GeSe₂ glass, reaction Se-Se + H2S → Se-SH + H-Se of one molecule with one Se-Se bond, at one 2.36 Å bond picked as typical, with the attacked Se bonded to 1 Ge and 1 Se, and the leaving Se to 1 Se and 1 Ge at an angle of 101° to the bond, at the transition state
functional: r2SCAN+rVV10
remark: a learned potential made the glass; other bonds change too; the highest of 2 saddles; a higher saddle may lie on the way
partial-Hessian imaginary frequency (remaining host atoms fixed): 59 cm-1
distance between the attacked and leaving Se atoms: 2.42 Å
distance between the attacked Se and the S of the molecule: 3.39 Å
d(S_molecule–H_transferred): 5.48 Å
distance between the leaving Se and the transferred H: 1.48 Å

amorphous HfSiO4, reaction Si-O + H2S → Si-SH + H-O of one molecule with one Si-O bond, at one 1.66 Å bond picked as typical, with the attacked Si bonded to 4 O, and the leaving O to 1 Si and 2 Hf at angles of 100° and 101° to the bond, at the transition state
functional: r2SCAN+rVV10
remark: a learned potential made the glass; leaves out any barrier to the bond's final parting; a higher saddle may lie on the way
partial-Hessian imaginary frequency (remaining host atoms fixed): 500 cm-1
Si(attacked)–O(leaving) distance: 1.77 Å
distance between the attacked Si and the S of the molecule: 2.35 Å
d(S_molecule–H_transferred): 1.77 Å
distance between the leaving O and the transferred H: 1.10 Å

amorphous La2Si2O7, reaction La-O + NH3 → La-NH2 + H-O of one molecule with one La-O bond, at one 2.36 Å bond picked for a low transition state, with the attacked La bonded to 7 O, and the leaving O to 3 La at angles of 109° and 110° to the bond, at the transition state
functional: r2SCAN+rVV10
remark: a learned potential made the glass; other bonds change too; the attacked bond doesn't fully break
partial-Hessian imaginary frequency (remaining host atoms fixed): 860 cm-1
La(attacked)–O(leaving) distance: 2.73 Å
distance between the attacked La and the N of the molecule: 2.45 Å
d(N_molecule–H_transferred): 1.30 Å
distance between the leaving O and the transferred H: 1.21 Å

a-SiCN:H with 21 at.% H (modeled as Si₄₆N₃₂C₂₆H₂₈), reaction Si-H + H2 → Si-H + H2 of one molecule with one Si-H bond, at one 1.49 Å bond picked as typical, with the attacked Si bonded to 1 H, 2 N and 1 C, and the leaving H to 1 Si, at the transition state
functional: r2SCAN+rVV10
remark: the glass is a bond-switching model; other bonds change too
partial-Hessian imaginary frequency (remaining host atoms fixed): 1318 cm-1
Si(attacked)–H(leaving) distance: 1.81 Å
d(Si–H) between the attacked atom and the attacking atom from the molecule: 1.69 Å
r(attacking H···transferred H): 1.13 Å
distance between the leaving H and the transferred H: 0.99 Å

porous methylated silica glass (SiCOH) containing two CH3 groups per three Si (modeled by Si₂₇C₁₈O₄₅H₅₄), reaction Si-CH3 + H2S → Si-SH + CH4 of one molecule with one Si-CH3 bond, at one 1.84 Å bond picked for a low product, with the attacked Si bonded to 3 O and 1 C, and the leaving C to 3 H and 1 Si at angles of 109°, 111° and 113° to the bond, at the transition state
functional: r2SCAN+rVV10
remark: the glass is a bond-switching model
partial-Hessian imaginary frequency (remaining host atoms fixed): 877 cm-1
Si(attacked)–C(leaving) distance: 2.24 Å
distance between the attacked Si and the S of the molecule: 2.65 Å
d(S_molecule–H_transferred): 1.80 Å
distance between the leaving C and the transferred H: 1.28 Å

amorphous SiOCN with 11% H (modelled as Si40O40N18C10H14), reaction Si-O + CH3OH → Si-OCH3 + H-O of one molecule with one Si-O bond, at one 1.63 Å bond picked for a low transition state, with the attacked Si bonded to 4 O, and the leaving O to 2 Si at an angle of 156° to the bond, at the transition state
functional: r2SCAN+rVV10
remark: the glass is a bond-switching model
partial-Hessian imaginary frequency (remaining host atoms fixed): 527 cm-1
Si(attacked)–O(leaving) distance: 1.96 Å
distance between the attacked Si and the O of the molecule: 1.79 Å
d(O_molecule–H_transferred): 1.27 Å
distance between the leaving O and the transferred H: 1.15 Å

GeSe glass, reaction Ge-Se + H2O → Ge-OH + H-Se of one molecule with one Ge-Se bond, transition state of the reaction at one 2.52 Å bond chosen for a low-energy saddle point, where the Ge under attack has 3 Se neighbours and the leaving Se has 2 Ge, its other bond lying at 89° to this one
functional: r2SCAN+rVV10
remark: a learned potential made the glass; the attacked bond doesn't fully break; a higher saddle may lie on the way
partial-Hessian imaginary frequency (remaining host atoms fixed): 187 cm-1
Ge(attacked)–Se(leaving) distance: 3.26 Å
distance between the attacked Ge and the O of the molecule: 1.91 Å
d(O_molecule–H_transferred): 1.55 Å
distance between the leaving Se and the transferred H: 1.54 Å

glassy SiO_x at x = 1.5 (Si₄₄O₆₆ structural model), reaction Si-Si + H2 → Si-H + H-Si of one molecule with one Si-Si bond, at one 2.36 Å bond picked for a low transition state, with the attacked Si bonded to 2 O and 2 Si, and the leaving Si to 2 O and 2 Si at angles of 97°, 115° and 117° to the bond, at the transition state
functional: r2SCAN+rVV10
remark: the glass is a bond-switching model; other bonds change too; the highest of 2 saddles
partial-Hessian imaginary frequency (remaining host atoms fixed): 833 cm-1
distance between the attacked and leaving Si atoms: 2.73 Å
d(Si–H) between the attacked atom and the attacking atom from the molecule: 2.43 Å
r(attacking H···transferred H): 1.27 Å
distance between the leaving Si and the transferred H: 1.68 Å

InGaZnO₄ glass, reaction In-O + H2 → In-H + H-O of one molecule with one In-O bond, at one 2.18 Å bond picked as typical, with the attacked In bonded to 5 O, and the leaving O to 1 Ga, 1 Zn and 1 In at angles of 114° and 126° to the bond, at the transition state
functional: r2SCAN+rVV10
remark: a learned potential made the glass; reducing the cations instead may be far more favourable
partial-Hessian imaginary frequency (remaining host atoms fixed): 513 cm-1
In(attacked)–O(leaving) distance: 2.70 Å
d(In–H) between the attacked atom and the attacking atom from the molecule: 2.06 Å
r(attacking H···transferred H): 0.96 Å
distance between the leaving O and the transferred H: 1.21 Å

amorphous As2Se3, reaction As-Se + NH3 → As-NH2 + H-Se of one molecule with one As-Se bond, at one 2.42 Å bond picked as typical, with the attacked As bonded to 3 Se, and the leaving Se to 2 As at an angle of 100° to the bond, at the transition state
functional: r2SCAN+rVV10
remark: a learned potential made the glass
partial-Hessian imaginary frequency (remaining host atoms fixed): 342 cm-1
As(attacked)–Se(leaving) distance: 3.65 Å
distance between the attacked As and the N of the molecule: 1.90 Å
d(N_molecule–H_transferred): 1.59 Å
distance between the leaving Se and the transferred H: 1.58 Å

Al₂SiO₅ glass, reaction Si-O + HCl → Si-Cl + H-O of one molecule with one Si-O bond, one low-TS site: 1.57 Å Si–O bond, target Si with 4 O nearest neighbours, departing O with 1 Si and 1 Al nearest neighbours at an angle of 134° to the bond, at the saddle point
functional: r2SCAN+rVV10
remark: a learned potential made the glass; the attacked bond doesn't fully break
partial-Hessian imaginary frequency (remaining host atoms fixed): 127 cm-1
Si(attacked)–O(leaving) distance: 1.70 Å
distance between the attacked Si and the Cl of the molecule: 2.62 Å
d(Cl_molecule–H_transferred): 1.86 Å
distance between the leaving O and the transferred H: 1.03 Å

Si-rich a-SiN:H with 13 at.% H (Si₅₂N₅₆H₁₆ model), reaction Si-Si + NH3 → Si-NH2 + H-Si of one molecule with one Si-Si bond, activated complex, typical 2.34 Å Si–Si bond, attacked Si bonded to 3 N and 1 Si, the Si that leaves bonded to 2 N and 2 Si at 98°, 118° and 121° to the bond
functional: r2SCAN+rVV10
remark: the glass is a bond-switching model; other bonds change too; leaves out any barrier to the bond's final parting
partial-Hessian imaginary frequency (remaining host atoms fixed): 1081 cm-1
distance between the attacked and leaving Si atoms: 2.37 Å
distance between the attacked Si and the N of the molecule: 1.86 Å
d(N_molecule–H_transferred): 1.45 Å
distance between the leaving Si and the transferred H: 1.90 Å

low-density amorphous SiO₂, reaction Si-O + H2 → Si-H + H-O of one molecule with one Si-O bond, one 1.61 Å bond taken as typical, in a 146° Si–O–Si linkage with 4 O on the attacked Si and 2 Si on the leaving-group O, on reaching the transition state
functional: r2SCAN+rVV10
remark: the glass is a bond-switching model; the attacked bond doesn't fully break
partial-Hessian imaginary frequency (remaining host atoms fixed): 1000 cm-1
Si(attacked)–O(leaving) distance: 1.80 Å
d(Si–H) between the attacked atom and the attacking atom from the molecule: 1.63 Å
r(attacking H···transferred H): 1.18 Å
distance between the leaving O and the transferred H: 1.11 Å

ZnSnO₃ glass, reaction Zn-O + H2 → Zn-H + H-O of one molecule with one Zn-O bond, at one 2 Å bond picked for a low transition state, with the attacked Zn bonded to 4 O, and the leaving O to 1 Zn and 2 Sn at angles of 102° and 117° to the bond, at the transition state
functional: r2SCAN+rVV10
remark: a learned potential made the glass; other bonds change too; reducing the cations instead may be far more favourable
partial-Hessian imaginary frequency (remaining host atoms fixed): 605 cm-1
Zn(attacked)–O(leaving) distance: 2.96 Å
d(Zn–H) between the attacked atom and the attacking atom from the molecule: 1.67 Å
r(attacking H···transferred H): 0.93 Å
distance between the leaving O and the transferred H: 1.33 Å

non-crystalline SiC hydrogenated to 42 at.% H (cell formula Si₄₀C₄₄H₆₀), reaction Si-CH3 + HBr → Si-Br + CH4 of one molecule with one Si-CH3 bond, at one 1.88 Å bond picked for a low transition state, with the attacked Si bonded to 4 C, and the leaving C to 3 H and 1 Si at angles of 106°, 108° and 120° to the bond, at the transition state
functional: r2SCAN+rVV10
remark: the glass is a bond-switching model
partial-Hessian imaginary frequency (remaining host atoms fixed): 490 cm-1
Si(attacked)–C(leaving) distance: 2.12 Å
distance between the attacked Si and the Br of the molecule: 3.61 Å
d(Br_molecule–H_transferred): 1.87 Å
distance between the leaving C and the transferred H: 1.27 Å

fluorosilicate glass (SiOF) with 7% F (modelled as Si36F8O68), reaction Si-F + H2S → Si-SH + HF of one molecule with one Si-F bond, at one 1.58 Å bond picked for a low transition state and for a low product, with the attacked Si bonded to 1 F and 3 O, and the leaving F to 1 Si, at the transition state
functional: r2SCAN+rVV10
remark: the glass is a bond-switching model
partial-Hessian imaginary frequency (remaining host atoms fixed): 671 cm-1
Si(attacked)–F(leaving) distance: 1.95 Å
distance between the attacked Si and the S of the molecule: 2.29 Å
d(S_molecule–H_transferred): 1.52 Å
distance between the leaving F and the transferred H: 1.29 Å